Q: What does PBEsol give for a (100) slab of ordered Ba$_{0.5}$Sr$_{0.5}$HfO$_{3}$ (space group I-42m, no. 121) (11.6 Å film)?
A: The surface energy is 1.32 J/m2.

Q: What does r2SCAN give for a (001) slab of alpha-cristobalite SiO$_{2}$ (5.3 Å film) (remark: doubtful: it includes the strain energy of another functional's geometry)?
A: The surface energy is 2.14 J/m2.
Measurements on SiO2 (amorphous) find a mean surface energy of 0.26 J/m² (296 K, total surface energy, anhydrous, heat of solution).

Task: estimate the HSE06 result for the (11-20) surface of SiGe (space group R-3m) (9.9 Å film, hydrogen-capped).
Answer: calculated band gap 1.62 eV
In the lab, Si0.5Ge0.5 (alloy, amorphous) shows an optical gap of 1.43 eV (film, hydrogenated a-Si,Ge:H, about 50 at.% Ge, magnetron sputtered, Tauc plot).

Q: What does LDA give for a (110) slab of cubic BAs (space group F-43m, no. 216) (5.1 Å film)?
A: The work function is 5.59 eV.

Task: estimate the MACE-MPA-0 (machine-learned potential) result for Hf2CSi (space group Pmc21).
Answer: formation energy -0.36 eV/atom

Q: What does MACE-MPA-0 (machine-learned potential) give for Na2Ga2SiGe3O12 (space group P1)?
A: The volume is 11.7 Å³/atom.

Q: What does PBE give for a (001) slab of SnGeSi (space group C2/m, no. 12) (10.6 Å film, hydrogen-capped)?
A: The ionization potential is 4.55 eV.

Task: estimate the optB88-vdW result for ordered SnGeTe$_{1.5}$S$_{1.5}$ (space group P2$_{1}$, no. 4) (remark: doubtful: it includes the strain energy of another functional's geometry).
Answer: energy of mixing from SnGeS3 and SnGeTe3 in the P21/c structure 24.10 meV/atom

Q: What does LDA give for a (11-20) slab of W-Ag compound W$_{2}$Ag (space group P-3m1, no. 164) (6.9 Å film)?
A: The calculated band gap is 0.00 eV.

Q: What does PBEsol give for Ti$_{3}$C$_{2}$F (space group P-4m2, no. 115)?
A: The density of states within about 0.4 eV of the Fermi level is 0.756 states/eV per atom, the shear modulus (Hill average) is 70.01 GPa, the Young's modulus (Hill average) is 183.1 GPa, the elastic constant C11 is 375.4 GPa, the elastic constant C12 is 83.31 GPa and the elastic constant C13 is 77.48 GPa.

Q: What does PBE give for WSiC$_{2}$ (space group R3m, no. 160)?
A: The elastic Debye temperature is 543.0 K.

Q: What does r²SCAN+rVV10 give for a (001) slab of scheelite-type PbMoO$_{4}$ (6.0 Å film)?
A: The electron affinity is 3.94 eV.

Q: What does PBEsol give for a (100) slab of Co-Al compound CoAl$_{6}$ (space group I4/mmm, no. 139) (4.2 Å film)?
A: The density of states within about 0.2 eV of the Fermi level is 0.706 states/eV per atom.

Task: estimate the PBE result for V$_{\mathrm{Sn}}$[0] (3-fold site) in Sn$_{2}$GeSTe$_{2}$ (space group P3m1, no. 156) (24-atom cell).
Answer: mean outward shift of the defect site's first shell of neighbours 0.305 Å and largest shift of a host atom 0.363 Å

Task: estimate the CHGNet 0.3.0 (machine-learned potential) result for a (010) slab of ordered Mg$_{0.25}$Cd$_{0.25}$Zn$_{0.5}$O (space group Amm2, no. 38) (11.8 Å film).
Answer: surface energy 1.72 J/m2

Q: What does PBEsol give for SiC$_{7}$ (space group P-43m, no. 215)?
A: The density is 3.422 g/cm³, the mean distance to the nearest neighbour is 1.625 Å, the lattice constant a is 3.790 Å, the mean distance from C to its 4 nearest neighbours is 1.628 Å and the mean distance from Si to its 4 nearest neighbours is 1.759 Å.